DFT results

## KGaPo2 in I4/mcm, no. 140, (101) facet, 5.5 Å film
HSE06 hybrid DFT results
CBM depth below vacuum: 2.6 eV

## MnFe14Ga in Cmmm, no. 65
r²SCAN+rVV10 results
N(E) within ~0.4 eV of EF: 0.719 states/eV per atom
spin polarization near the Fermi level: -51.50 %
largest on-site spin moment: 3.222 μ_B

## YbHg in Pm-3m, no. 221
GGA-PBEsol results
remark: doubtful: the average over energy may be far from the value at the Fermi level itself, and can even change the other way
N(E) within ~0.4 eV of EF: 5.268 states/eV per atom

## BiSF in P3m1
PET-MAD-S 1.6+D3(BJ) (machine-learned potential) results
formation energy from the elements: -1.4 eV/atom

## NiSiO3 in C2/c, no. 15, (001) facet, 7.3 Å film
GGA-PBEsol results
remark: doubtful: the cells may differ in a second way, such as a distortion that only some of them made, so their differences needn't come from the stated change
ionization energy: 5.9 eV

## ordered VSe0.25S0.75 in Pm, no. 6
r2SCAN meta-GGA results
formation energy from the elements: -0.9 eV/atom

## Mn5Si3-type Y5Si3, Ba_Y (15-fold site), 1 in 20
r2SCAN meta-GGA results
unit-cell edge length a: 8.490 Å
unit-cell parameter c: 6.472 Å
avg. dopant–NN distance (15 neighbors): 3.618 Å
volumetric strain based on volume per atom: 2.114 %

## Sr2Au in I4/mcm, no. 140, neutral Sr_Au, 24-atom cell, Au-rich
r2SCAN meta-GGA results
formation energy: 3.8 eV

## Ti3Pt4Si4 in C2/m, no. 12, neutral V_Ti (14-fold site), 33-atom cell, from the pure elements
r²SCAN+SOC results
remark: doubtful: it includes the strain energy of another functional's geometry
formation energy: 1.6 eV

## CdInPSe in R3m, no. 160, (11-20) facet, 6.3 Å film
HSE06 hybrid DFT results
E_surf: 0.5 J m-2

## BaPdZnAl in R3m, no. 160
HSE06 hybrid DFT results
calculated VBM–CBM gap: 0.0 eV

## BaMnN3, slab model of the (100) surface, about 8 Å thick (on the ordered crystal's own axes)
r2SCAN meta-GGA results
N(E) within ~0.2 eV of EF: 0.408 states/eV per atom

## orthorhombic MnAl6, W_Mn, 1 in 4
optPBE-vdW results
substitution energy: 0.9 eV

## CaMgLa4Se3S3 in P2/m, no. 10
r2SCAN meta-GGA results
crystallographic density Dx: 5.175 g cm⁻³
mean nearest-neighbour distance: 2.846 Å
unit-cell edge length a: 7.170 Å
lattice constant b: 4.155 Å
unit-cell parameter c: 10.27 Å
lattice parameter β (conventional cell): 90.45 deg

## ordered W0.5Mo0.5Rh in I4/mmm, no. 139, neutral Mo_W, 32-atom cell, from the pure elements
GGA-PBEsol results
formation energy: 0.0 eV

## cubic BaSi2, Mg_Si, 1 in 16
r²SCAN+D3(BJ) results
remark: doubtful: it includes the strain energy of another functional's geometry
substitution energy: 0.6 eV

## layered hexagonal MgMoN2, Cr_Mg, 1 in 8
r2SCAN meta-GGA results
total magnetization of the cell: 4 μ_B
largest on-site spin moment: 3.022 μ_B

## Ba6Al3GaGe2Si2 in P1, no. 1
GGA-PBEsol results
N(E) within ~0.4 eV of EF: 0.516 states/eV per atom
energy of mixing ΔE_mix (reference states: Ba3Al2GeSi and Ba3Ga2GeSi, both in space group C2/c): -0.446 meV per atom

## La3Co2Ni4 in C2/m, no. 12
r2SCAN meta-GGA results
N(E) within ~0.2 eV of EF: 0.806 states/eV per atom

## Y2ZnSn in P2_1/m, no. 11, (010) facet, 6.3 Å film
HSE06 hybrid DFT results
remark: doubtful: it includes the strain energy of another functional's geometry
E_surf: 1.1 J m-2

## RbCd4P2As in R-3m
r2SCAN meta-GGA results
formation energy from the elements: -0.3 eV/atom

## Ga2Al3BSb4As2 in Cm
HSE06 hybrid DFT results
calculated VBM–CBM gap: 0.8 eV

## MgZrTiO5 in C2/m
GGA-PBEsol results
remark: doubtful
conduction-band effective mass: 3.05 mₑ

## Ga3PAsSb in Pm, no. 6, Si_Ga (site 6 of 6), 1 in 12
DFT-LDA results
calculated electronic gap between occupied and empty levels: 0.000 eV

## CoNiSi4 in Pmmn, (100) surface, 7.5 Å film
GGA-PBEsol results
E_surf: 1.8 J m-2

## Y6Te3Se2 in C2/m, no. 12, neutral V_Y (next to 3 Se and 3 Te), 33-atom cell
HSE06 hybrid DFT results
N(E) within ~0.4 eV of EF: 0.500 states/eV per atom

## Y2ZrPd9 in P4/mmm
r²SCAN+SOC results
N(E) within ~0.4 eV of EF: 0.336 states/eV per atom

## SrMn2Ge2 in Fmmm, no. 69
PBEsol+SOC results
remark: doubtful: the result may owe much to the strain of another method's geometry
net spin moment: 1.3 μ_B/atom

## Co2NiCu3Al6 in Cm, no. 8
HSE06 hybrid DFT results
remark: doubtful
largest on-site spin moment: 1.475 μ_B

## RbLi2F3 in Immm
r²SCAN+SOC results
remark: doubtful
mh* (harmonic average over directions): 2.310 mₑ

## Rh4NiIn5 in P4/mmm, (110) surface, 4.4 Å film
HSEsol results
N(E) within ~0.2 eV of EF: 0.368 states/eV per atom

## Co6HfZr2Si6 in I4/mmm, no. 139, Bi_Si (site 1 of 3), 4.17% Bi
AM05 results
N(E) within ~0.4 eV of EF: 0.621 states/eV per atom